DFT results

With r2SCAN, we obtain for an N dangling bond (backed by two Si and one Ga) near the interface of Si3N4 on the polar faces of GaN (1.4 Å into the amorphous Si3N4 from interface 1, the Ga face, (0001), of GaN against Si3N4, total charge 0, reaction: N• + H2 → N-H + H) (remark: one path at one site in one model; not checked against measurements) a forward activation energy of 0.56 eV, a reverse activation energy of 0.38 eV and a ΔE_rxn of 0.18 eV. Calculations on F atom elimination from SiF2(OH) upon gas-phase electron capture to leave the SiF(OH)⁻ anion with PBE0-D3(BJ)//ωB97X-D3(BJ) (remark: not checked against measurements) yield a minimum energy thermochemically required for the reaction at 0 K of 4.44 eV. Calculations on the metal atom (of those within 4 Å) whose 1s level changes most at interstitial H (charge +1) in amorphous multicomponent oxide with In, Ga and Zn cations in a mole ratio of 2:1:2 with LAK ΔSCF on r2SCAN geometries (remark: not checked against measurements; a learned potential made the glass; some sites aren't minima in HSE06; some sites include a lasting rearrangement of the glass) yield a Zn 2p XPS BE shift variability between sites where the probed atom is Zn (1 SD, n = 7) of 0.24 eV. Calculations on an O atom (of a hydroxyl; neighbours Ga at 1.86 Å (which has 4 O), In at 2.19 Å (6 O); H at 0.992 Å; 0.99 Å from the defect) at an O vacancy holding two H (charge +2; as one H on metal and a hydroxyl; the missing O was bonded to 1 In and 2 Ga; nearest metals Ga at 1.7 Å, Ga at 2.2 Å, In at 2.4 Å, In at 3.2 Å and Ga at 3.4 Å) in In-Ga-O in the amorphous phase (In:Ga at. ratio 3:1) with HSE06 ΔSCF on r2SCAN geometries (remark: a learned potential made the glass; includes a lasting rearrangement of the glass; without the cell's charged background, about 0.2 eV higher per unit of positive charge) yield an O 1s chemical shift in binding energy, referenced to the average of all O sites in the defect-free film of 1.71 eV. Calculations on SiH2Cl(ads) → SiH2(ads) + Cl(ads) on Si-terminated NbSi2(10-12) with rev-vdW-DF2 (remark: this method missed its lab check) yield an activation barrier relative to the adsorbed reactant of 0.19 eV. Calculations on an O atom (bonded to 3 In and 1 Ga; 2.77 Å from the defect) at interstitial H (charge +1; as a hydroxyl; nearest metals Ga at 2.3 Å, Ga at 2.6 Å, In at 2.8 Å, In at 3.1 Å and In at 3.1 Å) in amorphous phase of InGaZnO4 (3 K/ps quench) with HSE06 on r2SCAN geometries (remark: such values missed their lab check; a learned potential made the glass) yield a ¹⁷O C_Q of -2.23 MHz. With HSE06 on r2SCAN geometries, we obtain for an O atom (bonded to 2 In and 2 Zn; to 2 In and 1 Zn without the defect; 3.87 Å from the defect) at interstitial H (charge -1; as a hydroxyl; nearest metals Ga at 2.5 Å, Zn at 2.7 Å, In at 2.7 Å, Zn at 3.1 Å and In at 3.2 Å) in amorphous multicomponent oxide with In, Ga and Zn cations in a mole ratio of 4:1:1 (remark: such values missed their lab check; a learned potential made the glass; it may ionize in a larger cell; metals trap two of the electrons, and in HSE06 such forms are almost never as stable as charge +1) a ¹⁷O C_Q of 2.82 MHz. Calculations on the etch step (*Si)3SiF + MeOH(g) → (*Si)3Si(OCH3) + HF(g) (MeOH replacing F) on F/Si(111) at a coverage of one F on every top-layer Si atom (simulation box with 1.15 nm² in-plane area) with HSE06-D3(BJ)//r2SCAN+rVV10 with a CCSD(T) cluster correction (remark: not checked against measurements) yield a pre-reaction adsorption energy (negative = favorable) of -0.30 eV, a reaction energy from separated reactants to separated products of 0.04 eV, a ΔE (separated reactants → adsorbed products) of -0.07 eV and an E_des of the gaseous product of 0.11 eV. With r2SCAN, we obtain for an O vacancy holding one H in amorphous In-Ga-Zn oxide (In:Ga:Zn = 1:2:1) (charge 0, with H bonded to Ga at 1.57 Å, and 2.29 Å from the nearest O) (remark: a learned potential made the glass) a net Bader charge of H of -0.44 e. With r2SCAN, we obtain for the point defect Co_{B} in cubic boron nitride (q = -1, spin state 2S = 3) a direction-independent on-site spring constant k of cobalt of 31.0 eV/Å². With HSE06, we obtain for wurtzite AlN with Mg on 4.17% of the cation sites and V on 2.08% of the cation sites (stress-free, one quasi-random Al45Mg2VN48 cell) (remark: this method missed its lab check) a theoretical band gap (counting any defect levels) of 2.95 eV. Calculations on the reaction O-H* + MoO2Cl2 → O-MoO2Cl* + HCl at a full inhibitor layer of trimethoxy(propyl)silane (bound by Si(nPr)(OMe)3 + H* → SiC5H13O2* + CH4O; 2.0 per nm²) on amorphous TiO2 with 4.1 OH/nm² (1.46 nm² surface unit cell, gas-phase pressure of 10 Pa) with transition-state theory on HSE06-D3(BJ)//r2SCAN+rVV10 (remark: not checked against measurements; from a constrained structure, not a true saddle; one patch of a glass that a learned potential made; the products lie above the transition state; with estimated vibrations) yield a k_B T² d ln k/dT for the reaction from the adsorbed state at 400 °C of 0.70 eV, a decadic logarithm of the rate coefficient in s⁻¹ for reaction out of the adsorbed state at 400 °C of 8.0 and a log10 of the probability of reaction per gas-surface collision at 400 °C of 0.0. With PBEsol on rescaled r2SCAN geometries, we obtain for a free-standing 0.7 nm thick (110) film of tantalum metal (Im-3m) (slab of 3 atomic layers, ordered Cl adlayer (6.5 atoms/nm²) on the top surface) (remark: not checked against measurements) an energy of adsorption per chlorine atom from 1/2 Cl2, negative when bound, neglecting zero-point vibrations of -3.29 eV. Calculations on Pt(CH2CHCH2)(CH2CHCH) dissociation into Pt(CH2CHCH2) and CH2CHCH on the Si-terminated (011) surface of PtSi (lattice axes b < a < c) with r2SCAN+rVV10//rev-vdW-DF2 (remark: the same calculation in rev-vdW-DF2 missed its lab check; the barrier may be far too high, as the path may not begin at the reactant's lowest pose; DFT didn't follow the whole path) yield an activation barrier relative to the adsorbed reactant of 0.95 eV. Calculations on the reaction OH(surface) + 1/2 F2(g) → F(surface) + 1/2 O2(g) + 1/2 H2(g) on hydroxylated monoclinic HfO2(-111), with 2.3 terminal OH and 2.3 bridging OH per nm², after replacing 4.6 OH per nm² by F (1.31 nm² cell) with rev-vdW-DF2//r2SCAN+rVV10 (remark: not checked against measurements) yield a mean energy change of the reaction on going from zero to this coverage of -0.68 eV. With optB88-vdW on rev-vdW-DF2 geometries, we obtain for an ordered monolayer of the silanetriol C11H26O4Si (O-H* + R-Si(OH)3 → O-Si(OH)2R* + H2O, R = 11-hydroxyundecyl) on α-quartz SiO2(0001) slab with a geminal hydroxyl coverage of 9.7 OH/nm² (remark: this kind of calculation missed its lab check; the silanes aren't cross-linked; at one density or more, includes a rearrangement of the surface) a most favorable packing density by energy per molecule (3.25 or 4.87) of 4.87 molecules/nm². With r2SCAN+rVV10, we obtain for the reaction [C5H4N]* + Ru(PhEt)(Et-chd) → [C5H4N]Ru(PhEt)* + Et-chd (Ru(PhEt)(Et-chd) = (1-ethyl-1,4-cyclohexadiene)(ethylbenzene)ruthenium) at a full inhibitor layer of pyridine (bound by pyridine → C5H4N* + ½ H2; 4.5 per nm²), less one molecule per cell, on bare (100) face of TiN (1.78 nm² of surface per supercell) (remark: not checked against measurements; from a constrained structure, not a true saddle) an apparent barrier (transition state vs. separated reactants) of 4.64 eV. Calculations on famatinite-type Cu3AsSe4 (structure optimized with r2SCAN) with PBEsol + Boltzmann transport with a constant mean free path (remark: not checked against measurements) yield a three-axis average of the transverse orbital MR at a field-mean free path product of 100 T nm of 2.3 %, a three-axis average of the transverse orbital MR at a field-mean free path product of 1000 T nm of 68 %, an ordinary (orbital) longitudinal magnetoresistance averaged over three axes at a field–mean-free-path product of 100 T nm of 2.3 % and an ordinary (orbital) longitudinal magnetoresistance averaged over three axes at a field–mean-free-path product of 1000 T nm of 39 %. Calculations on gaseous GaF2(NH2) (name: amidodifluorogallium) with CCSD(T)//ωB97X-D3(BJ) yield a first vertical ionization energy of 10.96 eV. Calculations on ZrCp(NMe2)3 adsorbed on AlN(0001), with NH2 on three in four of the top Al atoms and NH3 on the rest (coverage 1.00 × 10¹⁴ cm⁻², molecular state) with RPBE-D3//r2SCAN+rVV10 (remark: not checked against measurements; the slab has an unscreened polarization field) yield an adsorption energy, negative when adsorption is favourable of -0.80 eV. With optB88-vdW//rev-vdW-DF2, we obtain for CH3Cl* dissociation to CH3* + Cl* on the (110) face of the γ phase of TiAl, Al-terminated (remark: not checked against measurements) a reaction energy relative to isolated adsorbed species, without coadsorbate interactions of -1.34 eV. With scalar-relativistic r2SCAN, we obtain for the Na + Ru system (two neutral atoms in free space) (lowest-energy electronic state found) a HOMO level at 0.2 Å separation of -4.10 eV, a HOMO level at 0.25 Å separation of -3.31 eV, a HOMO level at 0.3 Å separation of -3.48 eV, a HOMO level at 0.35 Å separation of -3.88 eV, a HOMO level at 0.4 Å separation of -4.43 eV and a HOMO level at 0.45 Å separation of -4.90 eV. With rev-vdW-DF2, we obtain for the reaction Mo(PhEt)2* → Mo(cyclo[C(CHCH3)CHCHCHCHCH])(PhEt)* + H* on Mo(110) precovered with 9.1 O per nm² (1.75 nm² cell, PhEt: ethylbenzene) (remark: this method missed its lab check on clean surfaces' barriers) a reverse activation energy relative to the separately adsorbed products of 2.43 eV. With RPBE//r2SCAN+rVV10, we obtain for the reaction HBr(g) → Br(surface) + 1/2 H2(g) on bare Cu(111) following bromine adsorption, 6.1 × 10¹⁴ cm⁻² Br added (periodic surface cell, 0.66 nm² in area) (remark: r2SCAN+rVV10 missed its lab check) a mean energy change of the reaction on going from zero to this coverage of -0.87 eV.